Simulation summary

crystal & space group & case & method & remark & result \\
\hline
ZnO & - & carbon substitutional on zinc (CZn), 1×10²⁰ cm⁻³ defects in the +2 charge state, C displaced from the lattice site on relaxation, without phonon–carrier scattering & r²SCAN + T-matrix and Boltzmann transport & this method missed its lab check on dopants that give free carriers; rough, as an atom is too loosely held to be harmonic & mean phonon-defect scattering rate from the mass change alone (1.5 THz) 0.51 ns⁻¹; mean phonon-defect scattering rate from the mass change alone (2 THz) 1.5 ns⁻¹; mean phonon-defect scattering rate from the mass change alone (3 THz) 11 ns⁻¹; mean phonon-defect scattering rate from the mass change alone (4 THz) 30 ns⁻¹ \\
wurtzite GaN & P63mc & B on Ga's site, neutral, 1e20 defects/cm³ & PBEsol (partly with r²SCAN force constants) + T-matrix and Boltzmann transport & the same calculation in r2SCAN missed its lab check; from a small supercell, whose images affect the defect strongly & mean phonon-defect scattering rate from the mass change alone (1 THz) 0.033 ns⁻¹; mean phonon-defect scattering rate from the mass change alone (1.5 THz) 0.16 ns⁻¹; mean phonon-defect scattering rate from the mass change alone (2 THz) 0.49 ns⁻¹; mean phonon-defect scattering rate from the mass change alone (3 THz) 2.2 ns⁻¹; mean phonon-defect scattering rate from the mass change alone (4 THz) 7.4 ns⁻¹; mean phonon-defect scattering rate from the mass change alone (6 THz) 46 ns⁻¹ \\
BN & F-43m & F on N's site, charge +1, 1 unpaired electron, no free-carrier scattering, 1e20 defects/cm³ & r²SCAN + T-matrix and Boltzmann transport & this method missed its lab check on dopants that give free carriers; leaves out scattering by the defect's spin or reorientation; rough, as an atom is too loosely held to be harmonic & mean phonon-defect scattering rate from the mass change alone (3 THz) 0.0036 ns⁻¹; mean phonon-defect scattering rate from the mass change alone (4 THz) 0.012 ns⁻¹; mean phonon-defect scattering rate from the mass change alone (6 THz) 0.065 ns⁻¹; mean phonon-defect scattering rate from the mass change alone (8 THz) 0.23 ns⁻¹; mean phonon-defect scattering rate from the mass change alone (12 THz) 1.8 ns⁻¹; mean phonon-defect scattering rate from the mass change alone (16 THz) 9.0 ns⁻¹ \\
tetragonal rutile SnO$_2$ & - & carbon substitutional on oxygen (CO), q = +4, C relaxed off-site to a vacancy–interstitial-like geometry, no electron–phonon scattering, defect density 1e20 cm⁻³ & HSE06 (partly with r²SCAN force constants) + T-matrix and Boltzmann transport & the same calculation in r2SCAN missed its lab check on dopants that give free carriers; rough, as a distortion around the defect is nearly unstable & mean phonon-defect scattering rate from the mass change alone (1.5 THz) 0.00076 ns⁻¹; mean phonon-defect scattering rate from the mass change alone (2 THz) 0.0022 ns⁻¹; mean phonon-defect scattering rate from the mass change alone (3 THz) 0.0089 ns⁻¹; mean phonon-defect scattering rate from the mass change alone (4 THz) 0.034 ns⁻¹; mean phonon-defect scattering rate from the mass change alone (6 THz) 0.61 ns⁻¹; mean phonon-defect scattering rate from the mass change alone (8 THz) 9.9 ns⁻¹ \\
InN & - & aluminum substitutional on indium (AlIn), charge q = 0, n$_{def}$ = 1×10²⁰ cm⁻³ & PBEsol (partly with r²SCAN force constants) + T-matrix and Boltzmann transport & the same calculation in r2SCAN missed its lab check; the host's gap nearly or wholly closes in this functional & mean phonon-defect scattering rate from the mass change alone (0.5 THz) 0.012 ns⁻¹; mean phonon-defect scattering rate from the mass change alone (1 THz) 0.18 ns⁻¹; mean phonon-defect scattering rate from the mass change alone (1.5 THz) 0.86 ns⁻¹; mean phonon-defect scattering rate from the mass change alone (2 THz) 2.5 ns⁻¹; mean phonon-defect scattering rate from the mass change alone (3 THz) 20 ns⁻¹; mean phonon-defect scattering rate from the mass change alone (4 THz) 50 ns⁻¹ \\
zinc-blende GaAs & F-43m & Si on As's site, charge -1, no free-carrier scattering, 1e20 defects/cm³ & HSE06 (partly with r²SCAN force constants) + T-matrix and Boltzmann transport & the same calculation in r2SCAN missed its lab check on dopants that give free carriers & mean phonon-defect scattering rate from the mass change alone (0.5 THz) 0.0046 ns⁻¹; mean phonon-defect scattering rate from the mass change alone (1 THz) 0.079 ns⁻¹; mean phonon-defect scattering rate from the mass change alone (1.5 THz) 0.47 ns⁻¹; mean phonon-defect scattering rate from the mass change alone (2 THz) 2.6 ns⁻¹; mean phonon-defect scattering rate from the mass change alone (3 THz) 12 ns⁻¹; mean phonon-defect scattering rate from the mass change alone (4 THz) 3.8 ns⁻¹ \\
cubic BAs & #216 & silicon substitutional on boron (SiB), N$_{defect}$ = 1e20 cm^-3, charge state +1, free-carrier scattering omitted & HSE06 (partly with r²SCAN force constants) + T-matrix and Boltzmann transport & the same calculation in r2SCAN missed its lab check on dopants that give free carriers & mean phonon-defect scattering rate from the mass change alone (1.5 THz) 0.012 ns⁻¹; mean phonon-defect scattering rate from the mass change alone (2 THz) 0.039 ns⁻¹; mean phonon-defect scattering rate from the mass change alone (3 THz) 0.25 ns⁻¹; mean phonon-defect scattering rate from the mass change alone (4 THz) 1.3 ns⁻¹; mean phonon-defect scattering rate from the mass change alone (6 THz) 3.3 ns⁻¹; mean phonon-defect scattering rate from the mass change alone (8 THz) 0.87 ns⁻¹ \\
cubic diamond (C) & - & zinc at a substitutional site (ZnC), N$_{defect}$ = 1e20 cm^-3, charge state -2, free-carrier scattering omitted & r²SCAN + T-matrix and Boltzmann transport & this method missed its lab check on dopants that give free carriers & mean phonon-defect scattering rate from the mass change alone (4 THz) 1.1 ns⁻¹; mean phonon-defect scattering rate from the mass change alone (6 THz) 9.1 ns⁻¹; mean phonon-defect scattering rate from the mass change alone (8 THz) 71 ns⁻¹; mean phonon-defect scattering rate from the mass change alone (12 THz) 300 ns⁻¹; mean phonon-defect scattering rate from the mass change alone (16 THz) 80 ns⁻¹; mean phonon-defect scattering rate from the mass change alone (24 THz) 75 ns⁻¹ \\
zinc-blende GeSi & - & calcium substitutional on silicon (CaSi), ordered structure, charge state -2, off-center Ca, free-carrier scattering neglected, defect concentration 1 × 10²⁰ cm⁻³ & PBEsol (partly with r²SCAN force constants) + T-matrix and Boltzmann transport & the same calculation in r2SCAN missed its lab check on dopants that give free carriers; from a small supercell, whose images affect the defect strongly; the real, disordered material conducts heat much less well; rough, as an atom is too loosely held to be harmonic & mean phonon-defect scattering rate from the mass change alone (0.5 THz) 0.00033 ns⁻¹; mean phonon-defect scattering rate from the mass change alone (1 THz) 0.0058 ns⁻¹; mean phonon-defect scattering rate from the mass change alone (1.5 THz) 0.037 ns⁻¹; mean phonon-defect scattering rate from the mass change alone (2 THz) 0.22 ns⁻¹; mean phonon-defect scattering rate from the mass change alone (3 THz) 1.9 ns⁻¹; mean phonon-defect scattering rate from the mass change alone (4 THz) 1.2 ns⁻¹ \\
sapphire (Al$_2$O$_3$) & - & beryllium substitutional on aluminum (BeAl), 1×10²⁰ cm⁻³ defects in the +3 charge state, Be displaced from the lattice site on relaxation, without phonon–carrier scattering & HSE06 (partly with r²SCAN force constants) + T-matrix and Boltzmann transport & the same calculation in r2SCAN missed its lab check on dopants that give free carriers & mean phonon-defect scattering rate from the mass change alone (2 THz) 0.031 ns⁻¹; mean phonon-defect scattering rate from the mass change alone (3 THz) 0.16 ns⁻¹; mean phonon-defect scattering rate from the mass change alone (4 THz) 0.51 ns⁻¹; mean phonon-defect scattering rate from the mass change alone (6 THz) 2.9 ns⁻¹; mean phonon-defect scattering rate from the mass change alone (8 THz) 13 ns⁻¹; mean phonon-defect scattering rate from the mass change alone (12 THz) 21 ns⁻¹ \\
4H-SiC & P63mc & P on Si's site, 4H polytype, quasi-cubic (k) Si site, charge +1, no free-carrier scattering, 1e20 defects/cm³ & PBEsol (partly with r²SCAN force constants) + T-matrix and Boltzmann transport & the same calculation in r2SCAN missed its lab check on dopants that give free carriers & mean phonon-defect scattering rate from the mass change alone (2 THz) 0.00088 ns⁻¹; mean phonon-defect scattering rate from the mass change alone (3 THz) 0.0047 ns⁻¹; mean phonon-defect scattering rate from the mass change alone (4 THz) 0.016 ns⁻¹; mean phonon-defect scattering rate from the mass change alone (6 THz) 0.12 ns⁻¹; mean phonon-defect scattering rate from the mass change alone (8 THz) 0.85 ns⁻¹; mean phonon-defect scattering rate from the mass change alone (12 THz) 1.8 ns⁻¹ \\
AlAs & - & silicon substitutional on arsenic (SiAs), N$_{defect}$ = 1e20 cm^-3, charge state -1, free-carrier scattering omitted & PBEsol (partly with r²SCAN force constants) + T-matrix and Boltzmann transport & the same calculation in r2SCAN missed its lab check on dopants that give free carriers & mean phonon-defect scattering rate from the mass change alone (0.5 THz) 0.0076 ns⁻¹; mean phonon-defect scattering rate from the mass change alone (1 THz) 0.13 ns⁻¹; mean phonon-defect scattering rate from the mass change alone (1.5 THz) 0.72 ns⁻¹; mean phonon-defect scattering rate from the mass change alone (2 THz) 3.1 ns⁻¹; mean phonon-defect scattering rate from the mass change alone (3 THz) 28 ns⁻¹; mean phonon-defect scattering rate from the mass change alone (4 THz) 68 ns⁻¹ \\
rutile GeO$_2$ & #136 & fluorine substitutional on oxygen (FO), N$_{defect}$ = 1e20 cm^-3, charge state +1, free-carrier scattering omitted & HSE06 (partly with r²SCAN force constants) + T-matrix and Boltzmann transport & the same calculation in r2SCAN missed its lab check on dopants that give free carriers & mean phonon-defect scattering rate from the mass change alone (1.5 THz) 0.00025 ns⁻¹; mean phonon-defect scattering rate from the mass change alone (2 THz) 0.00078 ns⁻¹; mean phonon-defect scattering rate from the mass change alone (3 THz) 0.0037 ns⁻¹; mean phonon-defect scattering rate from the mass change alone (4 THz) 0.010 ns⁻¹; mean phonon-defect scattering rate from the mass change alone (6 THz) 0.084 ns⁻¹; mean phonon-defect scattering rate from the mass change alone (8 THz) 0.76 ns⁻¹ \\
bixbyite In$_2$O$_3$ & #206 & arsenic substitutional on indium (AsIn), In site with S$_6$ symmetry, charge state +2, free-carrier scattering neglected, defect concentration 1 × 10²⁰ cm⁻³ & HSE06 (partly with r²SCAN force constants) + T-matrix and Boltzmann transport & the same calculation in r2SCAN missed its lab check on dopants that give free carriers & mean phonon-defect scattering rate from the mass change alone (0.5 THz) 0.0018 ns⁻¹; mean phonon-defect scattering rate from the mass change alone (1 THz) 0.027 ns⁻¹; mean phonon-defect scattering rate from the mass change alone (1.5 THz) 0.14 ns⁻¹; mean phonon-defect scattering rate from the mass change alone (2 THz) 0.50 ns⁻¹; mean phonon-defect scattering rate from the mass change alone (3 THz) 5.8 ns⁻¹; mean phonon-defect scattering rate from the mass change alone (4 THz) 14 ns⁻¹ \\
wurtzite BeO & #186 & silicon substitutional on beryllium (SiBe), charge q = 0, n$_{def}$ = 1×10²⁰ cm⁻³ & PBEsol (partly with r²SCAN force constants) + T-matrix and Boltzmann transport & the same calculation in r2SCAN missed its lab check; rough, as a distortion around the defect is nearly unstable & mean phonon-defect scattering rate from the mass change alone (3 THz) 0.28 ns⁻¹; mean phonon-defect scattering rate from the mass change alone (4 THz) 1.0 ns⁻¹; mean phonon-defect scattering rate from the mass change alone (6 THz) 8.9 ns⁻¹; mean phonon-defect scattering rate from the mass change alone (8 THz) 62 ns⁻¹; mean phonon-defect scattering rate from the mass change alone (12 THz) 48 ns⁻¹; mean phonon-defect scattering rate from the mass change alone (16 THz) 75 ns⁻¹ \\
zinc-blende BP & F-43m & Cr on B's site, neutral, 3 unpaired electrons, 1e20 defects/cm³ & r²SCAN + T-matrix and Boltzmann transport & this method missed its lab check; leaves out scattering by the defect's spin or reorientation; rough, as its electronic state depends on the k-points & mean phonon-defect scattering rate from the mass change alone (1.5 THz) 0.065 ns⁻¹; mean phonon-defect scattering rate from the mass change alone (2 THz) 0.22 ns⁻¹; mean phonon-defect scattering rate from the mass change alone (3 THz) 1.4 ns⁻¹; mean phonon-defect scattering rate from the mass change alone (4 THz) 6.8 ns⁻¹; mean phonon-defect scattering rate from the mass change alone (6 THz) 130 ns⁻¹; mean phonon-defect scattering rate from the mass change alone (8 THz) 82 ns⁻¹ \\
GaSb & - & indium substitutional on gallium (InGa), charge q = 0, n$_{def}$ = 1×10²⁰ cm⁻³ & PBEsol (partly with r²SCAN force constants) + T-matrix and Boltzmann transport & the same calculation in r2SCAN missed its lab check; the host's gap nearly or wholly closes in this functional & mean phonon-defect scattering rate from the mass change alone (0.5 THz) 0.010 ns⁻¹; mean phonon-defect scattering rate from the mass change alone (1 THz) 0.37 ns⁻¹; mean phonon-defect scattering rate from the mass change alone (1.5 THz) 7.7 ns⁻¹; mean phonon-defect scattering rate from the mass change alone (2 THz) 4.9 ns⁻¹; mean phonon-defect scattering rate from the mass change alone (3 THz) 0.99 ns⁻¹ \\
zinc-blende AlP & F-43m & Sb on Al's site, charge +2, no free-carrier scattering, 1e20 defects/cm³ & HSE06 (partly with r²SCAN force constants) + T-matrix and Boltzmann transport & the same calculation in r2SCAN missed its lab check on dopants that give free carriers & mean phonon-defect scattering rate from the mass change alone (1 THz) 0.52 ns⁻¹; mean phonon-defect scattering rate from the mass change alone (1.5 THz) 4.2 ns⁻¹; mean phonon-defect scattering rate from the mass change alone (2 THz) 30 ns⁻¹; mean phonon-defect scattering rate from the mass change alone (3 THz) 200 ns⁻¹; mean phonon-defect scattering rate from the mass change alone (4 THz) 70 ns⁻¹; mean phonon-defect scattering rate from the mass change alone (6 THz) 56 ns⁻¹ \\
Ge & - & tin at a substitutional site (SnGe), charge q = 0, n$_{def}$ = 1×10²⁰ cm⁻³ & HSE06 (partly with r²SCAN force constants) + T-matrix and Boltzmann transport & the same calculation in r2SCAN missed its lab check & mean phonon-defect scattering rate from the mass change alone (0.5 THz) 0.0043 ns⁻¹; mean phonon-defect scattering rate from the mass change alone (1 THz) 0.085 ns⁻¹; mean phonon-defect scattering rate from the mass change alone (1.5 THz) 0.73 ns⁻¹; mean phonon-defect scattering rate from the mass change alone (2 THz) 7.8 ns⁻¹; mean phonon-defect scattering rate from the mass change alone (3 THz) 8.2 ns⁻¹; mean phonon-defect scattering rate from the mass change alone (4 THz) 3.4 ns⁻¹ \\
GaInZnO$_4$ & #160 & beryllium substitutional on gallium (BeGa), modeled as ordered, q = -1 defects at 1E20/cm³, no phonon scattering by electrons or holes & HSE06 (partly with r²SCAN force constants) + T-matrix and Boltzmann transport & the same calculation in r2SCAN missed its lab check on dopants that give free carriers; the real, disordered material conducts heat much less well & mean phonon-defect scattering rate from the mass change alone (0.5 THz) 0.0040 ns⁻¹; mean phonon-defect scattering rate from the mass change alone (1 THz) 0.059 ns⁻¹; mean phonon-defect scattering rate from the mass change alone (1.5 THz) 0.29 ns⁻¹; mean phonon-defect scattering rate from the mass change alone (2 THz) 0.79 ns⁻¹; mean phonon-defect scattering rate from the mass change alone (3 THz) 1.1 ns⁻¹; mean phonon-defect scattering rate from the mass change alone (4 THz) 4.1 ns⁻¹ \\
wurtzite AlN & P63mc & Fe on Al's site, charge -1, 4 unpaired electrons, no free-carrier scattering, 1e20 defects/cm³ & HSE06 (partly with r²SCAN force constants) + T-matrix and Boltzmann transport & the same calculation in r2SCAN missed its lab check on dopants that give free carriers; leaves out scattering by the defect's spin or reorientation & mean phonon-defect scattering rate from the mass change alone (2 THz) 0.15 ns⁻¹; mean phonon-defect scattering rate from the mass change alone (3 THz) 0.90 ns⁻¹; mean phonon-defect scattering rate from the mass change alone (4 THz) 3.8 ns⁻¹; mean phonon-defect scattering rate from the mass change alone (6 THz) 56 ns⁻¹; mean phonon-defect scattering rate from the mass change alone (8 THz) 52 ns⁻¹; mean phonon-defect scattering rate from the mass change alone (12 THz) 41 ns⁻¹ \\
monoclinic Ga$_2$O$_3$ & - & arsenic substitutional on oxygen (AsO), 3-coordinated O site shared by two Ga tetrahedra, net charge -1, arsenic shifted off the lattice site, phonon–carrier scattering omitted, N$_{defect}$ = 1×10^20 cm^-3 & PBEsol (partly with r²SCAN force constants) + T-matrix and Boltzmann transport & the same calculation in r2SCAN missed its lab check on dopants that give free carriers; the longest shear waves are probably too slow & mean phonon-defect scattering rate from the mass change alone (1 THz) 0.066 ns⁻¹ \\
MgO & - & iron substitutional on magnesium (FeMg), q = +1, S = 5/2, without phonon–carrier scattering, n$_{def}$ = 1×10²⁰ cm⁻³ & r²SCAN + T-matrix and Boltzmann transport & this method missed its lab check on dopants that give free carriers; leaves out scattering by the defect's spin or reorientation & mean phonon-defect scattering rate from the mass change alone (2 THz) 0.18 ns⁻¹; mean phonon-defect scattering rate from the mass change alone (3 THz) 1.2 ns⁻¹; mean phonon-defect scattering rate from the mass change alone (4 THz) 6.1 ns⁻¹; mean phonon-defect scattering rate from the mass change alone (6 THz) 120 ns⁻¹; mean phonon-defect scattering rate from the mass change alone (8 THz) 43 ns⁻¹; mean phonon-defect scattering rate from the mass change alone (12 THz) 17 ns⁻¹ \\
InP & - & sulfur substitutional on phosphorus (SP), N$_{defect}$ = 1e20 cm^-3, charge state +1, free-carrier scattering omitted & r²SCAN + T-matrix and Boltzmann transport & this method missed its lab check on dopants that give free carriers & mean phonon-defect scattering rate from the mass change alone (0.5 THz) 4.5e-06 ns⁻¹; mean phonon-defect scattering rate from the mass change alone (1 THz) 9.3e-05 ns⁻¹; mean phonon-defect scattering rate from the mass change alone (1.5 THz) 0.00084 ns⁻¹; mean phonon-defect scattering rate from the mass change alone (2 THz) 0.0041 ns⁻¹; mean phonon-defect scattering rate from the mass change alone (3 THz) 0.0025 ns⁻¹ \\
GaP & - & cobalt substitutional on gallium (CoGa), q = -1, S = 3/2, without phonon–carrier scattering, n$_{def}$ = 1×10²⁰ cm⁻³ & HSE06 (partly with r²SCAN force constants) + T-matrix and Boltzmann transport & the same calculation in r2SCAN missed its lab check on dopants that give free carriers; leaves out scattering by the defect's spin or reorientation; the change in the bonds probably reaches beyond the atoms calculated & mean phonon-defect scattering rate from the mass change alone (0.5 THz) 0.00021 ns⁻¹; mean phonon-defect scattering rate from the mass change alone (1 THz) 0.0038 ns⁻¹; mean phonon-defect scattering rate from the mass change alone (1.5 THz) 0.023 ns⁻¹; mean phonon-defect scattering rate from the mass change alone (2 THz) 0.10 ns⁻¹; mean phonon-defect scattering rate from the mass change alone (3 THz) 1.6 ns⁻¹ \\